With ωB97M-V//PBE0-D3(BJ), we obtain for the gas-phase reaction Ru(Me-amd)2(CO)2 → Ru(Me-amd)(CO)2 + Me-amd (Me-amd: N,N'-dimethylacetamidinato) (remark: not checked against measurements; unsure, as CCSD(T) disagrees) a bond strength as the dissociation enthalpy at T = 298 K of 296.3 kJ mol⁻¹, a Gibbs free energy change of the reaction at 298 K and 1 bar of 230 kJ mol⁻¹, a Gibbs free energy change of the reaction at 500 K and 1 bar of 182 kJ mol⁻¹ and a Gibbs free energy change of the reaction at 700 K and 1 bar of 134 kJ mol⁻¹.
Calculations on the gas-phase reaction GaBr3(CO) → GaBr3 + CO with r2SCAN-D4//PBE0-D3(BJ) (remark: this method missed its lab check) yield a bond strength as the dissociation enthalpy at T = 298 K of 29.2 kJ mol⁻¹.
Calculations on the gas-phase reaction BMe2(acac) → BMe(acac) + Me (acac: acetylacetonato) with CCSD(T)//PBE0-D3(BJ) (remark: not checked against measurements) yield a bond strength as the dissociation enthalpy at T = 298 K of 221.2 kJ mol⁻¹.
Calculations on the gas-phase reaction TiCp(NEt2)3 → TiCp(NEt2)2 + NEt2 with r2SCAN-D4//PBE0-D3(BJ) (remark: not checked against measurements) yield a bond strength as the dissociation enthalpy at T = 298 K of 256.3 kJ mol⁻¹.
With ωB97M-V//PBE0-D3(BJ), we obtain for the gas-phase reaction Zr(nBu)Cl3 → ZrCl3 + nBu (remark: not checked against measurements) a bond strength as the dissociation enthalpy at T = 298 K of 281.2 kJ mol⁻¹, a Gibbs free energy change of the reaction at 298 K and 1 bar of 226 kJ mol⁻¹, a Gibbs free energy change of the reaction at 500 K and 1 bar of 187 kJ mol⁻¹ and a Gibbs free energy change of the reaction at 700 K and 1 bar of 149 kJ mol⁻¹.
With CCSD(T)//PBE0-D3(BJ), we obtain for the gas-phase reaction GaCpMe2 → GaCpMe + Me (remark: not checked against measurements) a bond strength as the dissociation enthalpy at T = 298 K of 309.1 kJ mol⁻¹.
With CCSD(T)//PBE0-D3(BJ), we obtain for the gas-phase reaction PMe2(iPr) → PMe2 + iPr a bond strength as the dissociation enthalpy at T = 298 K of 290.4 kJ mol⁻¹.
Calculations on the gas-phase reaction BiCl2(OH) → BiCl2 + OH with PBE0-D3(BJ) (remark: not checked against measurements) yield a bond strength as the dissociation enthalpy at T = 298 K of 295.5 kJ mol⁻¹ and an entropy of reaction at 298 K and 1 bar of 145 J/(mol K).
Calculations on the gas-phase reaction GaFCl2 → GaCl2 + F with ωB97M(2)//PBE0-D3(BJ) (remark: not checked against measurements) yield a bond strength as the dissociation enthalpy at T = 298 K of 506.5 kJ mol⁻¹.
Calculations on the gas-phase reaction Cu(acac)(C2H4) → Cu(acac) + C2H4 (acac: acetylacetonato) with r2SCAN-D4//PBE0-D3(BJ) (remark: this method missed its lab check) yield a bond strength as the dissociation enthalpy at T = 298 K of 195.9 kJ mol⁻¹.
With ωB97M-V//PBE0-D3(BJ), we obtain for the gas-phase reaction BCl2I → BCl2 + I (remark: not checked against measurements) a bond strength as the dissociation enthalpy at T = 298 K of 327.2 kJ mol⁻¹, a Gibbs free energy change of the reaction at 298 K and 1 bar of 288 kJ mol⁻¹, a Gibbs free energy change of the reaction at 500 K and 1 bar of 261 kJ mol⁻¹ and a Gibbs free energy change of the reaction at 700 K and 1 bar of 234 kJ mol⁻¹.
Calculations on the gas-phase reaction Co(C2H4)(CO)2(NO) → Co(C2H4)(CO)(NO) + CO with ωB97M(2)//PBE0-D3(BJ) (remark: this method missed its lab check; the functionals disagree widely; far from the other functionals) yield a bond strength as the dissociation enthalpy at T = 298 K of 185.5 kJ mol⁻¹.
With ωB97M-V//PBE0-D3(BJ), we obtain for the gas-phase reaction Ge(NCO)4 → Ge(NCO)3 + NCO (remark: not checked against measurements) a bond strength as the dissociation enthalpy at T = 298 K of 397.0 kJ mol⁻¹, a Gibbs free energy change of the reaction at 298 K and 1 bar of 343 kJ mol⁻¹, a Gibbs free energy change of the reaction at 500 K and 1 bar of 303 kJ mol⁻¹ and a Gibbs free energy change of the reaction at 700 K and 1 bar of 264 kJ mol⁻¹.
With ωB97M-V//PBE0-D3(BJ), we obtain for the gas-phase reaction Mo(iPr)Cl5 → MoCl5 + iPr (remark: unsure, as CCSD(T) disagrees) a bond strength as the dissociation enthalpy at T = 298 K of 49.5 kJ mol⁻¹, a Gibbs free energy change of the reaction at 298 K and 1 bar of -11 kJ mol⁻¹, a Gibbs free energy change of the reaction at 500 K and 1 bar of -52 kJ mol⁻¹ and a Gibbs free energy change of the reaction at 700 K and 1 bar of -91 kJ mol⁻¹.
With PBE0-D3(BJ), we obtain for the gas-phase reaction Al(thd)3 → Al(thd)2 + thd (thd: 2,2,6,6-tetramethyl-3,5-heptanedionato) (remark: not checked against measurements) a bond strength as the dissociation enthalpy at T = 298 K of 442.4 kJ mol⁻¹ and an entropy of reaction at 298 K and 1 bar of 239 J/(mol K).
Calculations on the gas-phase reaction Ti(NH2)2(NMe2)2 → Ti(NH2)2(NMe2) + NMe2 with PBE0-D3(BJ) (remark: not checked against measurements) yield a bond strength as the dissociation enthalpy at T = 298 K of 303.0 kJ mol⁻¹ and an entropy of reaction at 298 K and 1 bar of 193 J/(mol K).
Calculations on the gas-phase reaction Zn(SMe)2 → Zn(SMe) + SMe with CCSD(T)//PBE0-D3(BJ) (remark: not checked against measurements) yield a bond strength as the dissociation enthalpy at T = 298 K of 327.6 kJ mol⁻¹.
Calculations on the gas-phase reaction Mg(EtCp)2 → Mg(EtCp) + EtCp with ωB97M-V//PBE0-D3(BJ) (remark: not checked against measurements) yield a bond strength as the dissociation enthalpy at T = 298 K of 340.8 kJ mol⁻¹, a Gibbs free energy change of the reaction at 298 K and 1 bar of 280 kJ mol⁻¹, a Gibbs free energy change of the reaction at 500 K and 1 bar of 236 kJ mol⁻¹ and a Gibbs free energy change of the reaction at 700 K and 1 bar of 193 kJ mol⁻¹.
Calculations on the gas-phase reaction ScF → Sc + F with ωB97M-V//PBE0-D3(BJ) (remark: not checked against measurements; spin-contaminated; a ground state's spin is unsure) yield a bond strength as the dissociation enthalpy at T = 298 K of 591.3 kJ mol⁻¹, a Gibbs free energy change of the reaction at 298 K and 1 bar of 558 kJ mol⁻¹, a Gibbs free energy change of the reaction at 500 K and 1 bar of 535 kJ mol⁻¹ and a Gibbs free energy change of the reaction at 700 K and 1 bar of 512 kJ mol⁻¹.
Calculations on the gas-phase reaction InMe2(OPh) → InMe2 + OPh with PBE0-D3(BJ) (remark: not checked against measurements) yield a bond strength as the dissociation enthalpy at T = 298 K of 270.9 kJ mol⁻¹ and an entropy of reaction at 298 K and 1 bar of 175 J/(mol K).
With PBE0-D3(BJ), we obtain for the gas-phase reaction TeMe(OiPr) → TeMe + OiPr (remark: not checked against measurements; spin-orbit coupling is treated only roughly) a bond strength as the dissociation enthalpy at T = 298 K of 204.8 kJ mol⁻¹ and an entropy of reaction at 298 K and 1 bar of 162 J/(mol K).
Calculations on the gas-phase reaction IrI → Ir + I with ωB97M-V//PBE0-D3(BJ) (remark: not checked against measurements; spin-orbit coupling is treated only roughly) yield a bond strength as the dissociation enthalpy at T = 298 K of 243.0 kJ mol⁻¹, a Gibbs free energy change of the reaction at 298 K and 1 bar of 213 kJ mol⁻¹, a Gibbs free energy change of the reaction at 500 K and 1 bar of 193 kJ mol⁻¹ and a Gibbs free energy change of the reaction at 700 K and 1 bar of 172 kJ mol⁻¹.
Calculations on the gas-phase reaction SiCl3(NHMe) → SiCl3 + NHMe with ωB97M(2)//PBE0-D3(BJ) (remark: not checked against measurements) yield a bond strength as the dissociation enthalpy at T = 298 K of 441.0 kJ mol⁻¹.
Calculations on the gas-phase reaction InCl2I → InClI + Cl with r2SCAN-D4//PBE0-D3(BJ) (remark: not checked against measurements) yield a bond strength as the dissociation enthalpy at T = 298 K of 349.0 kJ mol⁻¹.